Calculated properties

| Compound | Space group | System | Theory | Remark | Substitutional energy [eV] |
|---|---|---|---|---|---|
| disilver trioxide (Ag2O3) | Fdd2 | substitutional scandium on the silver site (Sc_{Ag}), 1 in 12 | r2SCAN+rVV10+SOC | doubtful: it includes the strain energy of another functional's geometry | -8.8 |
| Hg2Zn3S3Se2 | R3m | substitutional bromine on the selenium site (Br_{Se}) (site 1 of 2), 1 in 8 | LDA | doubtful: it includes the strain energy of another functional's geometry | 0.1 |
| TaW3Se5Te3 | P3m1 | substitutional chlorine on the selenium site (Cl_{Se}) (site 1 of 5), 1 in 15 | rev-vdW-DF2 | doubtful: it includes the strain energy of another functional's geometry | 0.7 |
| YPdZn4 | F-43m | substitutional tantalum on the yttrium site (Ta_{Y}), 1 in 4 | r2SCAN | - | 2.0 |
| ZnIr2Se4 | I41/amd | substitutional sulfur on the selenium site (S_{Se}), 1 in 16 | SevenNet-l3i5 (machine-learned potential) | - | -0.2 |
| In6Ga2PtO8 | Fm-3m | Tl substituting for In, 1 in 12 | PBEsol | - | 1.3 |
| Ti3Nb2VN6 | Pmm2 | substitutional antimony on the niobium site (Sb_{Nb}) (site 1 of 2), 1 in 8 | PBEsol | - | 6.1 |
| TlSnBr3 | Cmcm | substitutional sulfur on the bromine site (S_{Br}) (4-fold site), 1 in 18 | HSE06 | doubtful: it includes the strain energy of another functional's geometry | 1.7 |
| InGa7P8 | R3m | substitutional tellurium on the phosphorus site (Te_{P}) (site 3 of 8), 1 in 24 | r2SCAN+D3(BJ)-ATM+SOC | doubtful: it includes the strain energy of another functional's geometry | 1.8 |
| cubic zinc peroxide | - | substitutional magnesium on the zinc site (Mg_{Zn}), 1 in 16 | PET-OMat-S (machine-learned potential) | - | -2.9 |
| SrMg2Sn2 | Cmme | Pb substituting for Sn (4-fold site), 1 in 12 | optB88-vdW | doubtful: it includes the strain energy of another functional's geometry | 0.2 |
| Bi12SnO20 | I23 | substitutional sulfur on the oxygen site (S_{O}) (3-fold site), 1 in 20 | MACE-MPA-0+D3(BJ) (machine-learned potential) | - | 1.9 |
| Ti4Co7Ge6 | Im-3m | substitutional tin on the germanium site (Sn_{Ge}), 1 in 12 | HSE06 | doubtful: it includes the strain energy of another functional's geometry | 1.2 |
| Ag7Cu2 | P-3m1 | substitutional platinum on the silver site (Pt_{Ag}) (site 2 of 4), 1 in 28 | r2SCAN+SOC | doubtful: it includes the strain energy of another functional's geometry | -0.4 |
| Cu2CdSnTe4 | I-42m | substitutional indium on the cadmium site (In_{Cd}), 1 in 4 | r2SCAN | - | 0.5 |
| GaSn2Sb | I-42d | substitutional lead on the gallium site (Pb_{Ga}), 1 in 8 | SevenNet-l3i5 (machine-learned potential) | - | 0.5 |